DFT results

Compound & Symmetry & System & Theory & Remark & Result \\
\hline
Si & Fd-3m & substitutional Mn on the Si site at a perfect 60° dislocation, Burgers vector 1/2⟨110⟩, line along ⟨110⟩, glide plane (111), core structure: glide set, with a 5/7 ring and its core atoms paired along the line, one defect per 15.4 Å of line & dielectric-dependent r2SCAN hybrid on r2SCAN geometries & the same calculation in r2SCAN missed its lab check & Eb to the dislocation (q = 0, Eb > 0 attractive) 1.42 eV \\
SiC & P63mc & B substituting for Si at an a-type threading edge dislocation (TED), 4H stacking, [0001] line with b = 1/3⟨11-20⟩, glide on (1-100), lowest-energy reconstruction found for the core, single defect per 10.1 Å length of dislocation & HSE06 on r2SCAN geometries & the same calculation in r2SCAN missed its lab check in Si; the core shifts or is rebuilt, so it depends on the defects' spacing; may not be converged with the cell's size; a better reconstructed core would probably bind less & Eb to the dislocation (q = -1, Eb > 0 attractive) 2.39 eV; Eb to the dislocation (q = 0, Eb > 0 attractive) 3.60 eV \\
AlAs & F-43m & B_Al substitutional defect at a 30° Shockley partial with As core, Burgers vector 1/6⟨112⟩, line along ⟨110⟩, glide plane (111), core structure: glide set, with its core atoms paired along the line, one defect per 16.1 Å of line & HSE06 on r2SCAN geometries & the same calculation in r2SCAN missed its lab check in Si & dislocation binding energy for a Fermi level 0.68 eV above the valence band maximum, positive if attractive 0.32 eV; dislocation binding energy for a Fermi level 1.34 eV above the valence band maximum, positive if attractive 0.37 eV \\
GaAs & F-43m & F interstitial at the As-core 90° Shockley partial dislocation, Burgers vector 1/6⟨112⟩, line along ⟨110⟩, glide plane (111), core structure: glide set, with the double-period reconstruction, one defect per 16.0 Å of line & r2SCAN & this method missed its lab check in Si; includes the potential of a charged line, which depends on the cell & dislocation binding energy for a Fermi level 0.2 eV above the valence band maximum, positive if attractive 0.97 eV; dislocation binding energy for a Fermi level 0.82 eV above the valence band maximum, positive if attractive 0.97 eV \\
Ge & Fd-3m & F_i at the 90° Shockley partial, Burgers vector 1/6⟨112⟩, line along ⟨110⟩, glide plane (111), core structure: glide set, with the single-period reconstruction, one defect per 16.1 Å of line & r2SCAN & this method missed its lab check in Si; the clean core has a lower form, which was corrected for & Eb to the dislocation (q = -1, Eb > 0 attractive) 0.66 eV \\